DFT results

PbO2 (Pnma), +3% uniaxial strain along [010]
functional: HSE06
remark: doubtful
calculated smallest valence-to-conduction band gap at the same k-point: 0.492 eV

hexagonal LiS (P63/mmc, no. 194), +3% biaxial strain in the (0001) plane
functional: vdW-DF3-opt1
calculated smallest valence-to-conduction band gap at the same k-point: 1.323 eV

monoclinic YSeS (Cm, no. 8)
functional: WC
calculated smallest valence-to-conduction band gap at the same k-point: 1.746 eV

triclinic Ba4Cu4TeSSe4 (P-1, no. 2)
functional: PBEsol0
calculated smallest valence-to-conduction band gap at the same k-point: 2.384 eV

rhombohedral LaCaPS (R-3m, no. 166)
functional: B3PW91
calculated smallest valence-to-conduction band gap at the same k-point: 3.061 eV

monoclinic CdBH5 (C2/c, no. 15), -1.5% biaxial strain in the (001) plane, other dimensions held
functional: WC
calculated smallest valence-to-conduction band gap at the same k-point: 2.267 eV

trigonal BScN2 (P-3m1, no. 164)
functional: HSE06
calculated smallest valence-to-conduction band gap at the same k-point: 1.099 eV
directionally averaged hole effective mass (harmonic mean): 0.650 m_e

cinnabar-type HgTe
functional: HSE06
calculated smallest valence-to-conduction band gap at the same k-point: 1.460 eV
median energy of optical excitations: 3.691 eV
expt.: HgTe (F-43m): band gap = 0.0 eV (300 K)

tetragonal SrO2 (I4/mmm, no. 139), at 6 GPa
functional: LDA
calculated smallest valence-to-conduction band gap at the same k-point: 2.620 eV

NaSnCl3 (P1), on the lattice of AgSnCl3
functional: HSE06
calculated smallest valence-to-conduction band gap at the same k-point: 4.136 eV

triclinic C4H5N3O2 (P1, no. 1), at 6 GPa
functional: PBEsol+D3(BJ)
calculated smallest valence-to-conduction band gap at the same k-point: 1.799 eV

monoclinic Cd4Hg6TeS3Se6 (Pm, no. 6)
functional: HSE06
calculated smallest valence-to-conduction band gap at the same k-point: 0.251 eV

Cd4Hf3SnO12 (P-1), +3% uniaxial strain along [001]
functional: PBEsol
calculated smallest valence-to-conduction band gap at the same k-point: 2.074 eV

Bi2TeO6 (Cmce), +2% uniaxial strain along [010], other dimensions held
functional: PBEsol
calculated smallest valence-to-conduction band gap at the same k-point: 1.353 eV

tetragonal CuAuAl2Se4 (I-4, no. 82), at 1 GPa
functional: HSE06
calculated smallest valence-to-conduction band gap at the same k-point: 1.834 eV

tetragonal LiZn2GaS4 (I-42m, no. 121), -2.4% biaxial strain in the (100) plane, other dimensions held
functional: PBEsol+D3
calculated smallest valence-to-conduction band gap at the same k-point: 2.589 eV

rhombohedral BiOF (R-3m, no. 166)
functional: HSE06
calculated smallest valence-to-conduction band gap at the same k-point: 4.526 eV
Hill shear modulus: 33.41 GPa
E_VRH: 84.82 GPa
c11: 139.9 GPa
c12: 55.24 GPa
c13: 34.46 GPa
expt.: BiOF (P4/nmm): band gap = 3.4 eV

triclinic C10H6F6N2O2 (P-1, no. 2), at 4 GPa
functional: revM11
calculated smallest valence-to-conduction band gap at the same k-point: 9.239 eV

monoclinic ZnBi2O4 (C2/m, no. 12)
functional: HISS
calculated smallest valence-to-conduction band gap at the same k-point: 3.659 eV

trigonal Mg3S2Te (P-3m1, no. 164), -2% uniaxial strain along [11-20]
functional: LAK
calculated smallest valence-to-conduction band gap at the same k-point: 1.736 eV

InGaAl4N2P4 (Cm)
functional: DD-RSH-CAM
calculated smallest valence-to-conduction band gap at the same k-point: 1.673 eV

tetragonal MgCu2SnS4 (I-42m, no. 121)
functional: PBEsol0
calculated smallest valence-to-conduction band gap at the same k-point: 2.107 eV
expt.: band gap = 1.6 eV

tetragonal CsNa2PO4 (I-42m, no. 121)
functional: HSE06
calculated smallest valence-to-conduction band gap at the same k-point: 5.705 eV

Cu3TaS3Te (R3m), +2% uniaxial strain along [1-100]
functional: B3LYP
calculated smallest valence-to-conduction band gap at the same k-point: 3.490 eV